Computed values

Within transition-state theory on r²SCAN+rVV10, a single W adatom on Ta(110) with 0.25 ML Mo substituted into the top layer (remark: not checked against measurements; the added element's arrangement is assumed) is found to have a rate per path of hopping in the easiest direction (25 °C) of 7e-11 s⁻¹, a rate per path of hopping in the easiest direction (100 °C) of 2.3e-06 s⁻¹, a rate per path of hopping in the easiest direction (250 °C) of 0.34 s⁻¹ and a rate per path of hopping in the easiest direction (400 °C) of 240 s⁻¹.

Within HSE06-D3(BJ)//r²SCAN+rVV10, the reaction In-O-H* + SiH3(NiPr2) → In-O-SiH3* + HNiPr2 (next cycle's ligand exchange; following O-H* + InMe3 → O-InMe2* + CH4 and then O-InMe2* + H2O → O-InMe(OH)* + CH4 and then O-InMe(OH)* + H2O → O-In(OH)2* + CH4; the grafted In is bonded to one O and one OH of the surface) on α-cristobalite SiO2(101) with 4.9 single silanols per nm² (1.63 nm² cell) (remark: r2SCAN+rVV10 missed its lab check on barriers; a barrierless path may exist; a lower path may exist; the starting surface has a lower form) is found to have an activation barrier (from the adsorbed state) of 0.10 eV and a transition-state energy (relative to the separated reactants) of -0.48 eV.

Within HSE06, zinc at the titanium position (Zn_Ti) in rutile titanium dioxide (charge -1, spin 1/2, about Cs symmetry, nucleus: O with 3 Ti at 1.93 to 1.98 Å, 2.68 Å from the atom with the most spin, mean of 2 alike) (remark: this charge is never the stable one) is found to have an isotropic ¹⁷O hyperfine coupling a of -3.98 MHz, an axial ¹⁷O hyperfine coupling b (A∥ = a + 2b) of -4.07 MHz, a quadrupole coupling eQVzz/h of ¹⁷O of 1.79 MHz, a field-gradient asymmetry η of 0.66, a net spin on the atom (in its Voronoi cell) of 0.021 electrons and a net s spin on the atom (in its PAW sphere) of 0.001 electrons.

gaseous SiCl3I (name: trichloroiodosilane) was studied in binary-encounter-Bethe (BEB) theory on G0W0 levels//ωB97X-D3(BJ) (remark: not checked against measurements), where its electron-impact ionization rate coefficient (Maxwellian electrons, kT = 2 eV) equals 4.2e-16 m³/s, its electron-impact ionization rate coefficient (Maxwellian electrons, kT = 3 eV) equals 3.8e-15 m³/s, its electron-impact ionization rate coefficient (Maxwellian electrons, kT = 5 eV) equals 2.6e-14 m³/s and its electron-impact ionization rate coefficient (Maxwellian electrons, kT = 10 eV) equals 1.3e-13 m³/s.